First-principles data

[r²SCAN+U+rVV10 shifted to the HSE06 gap] trigonal CsErMnBr6 [P312, #149]: refractive index extrapolated to infinite wavelength = 1.74, high-frequency dielectric constant ε∞ = 3.03, real refractive index (589 nm) = 1.77, long-wavelength Δn = 0.009, birefringence at a wavelength of 589 nm = 0.011, constringence = 31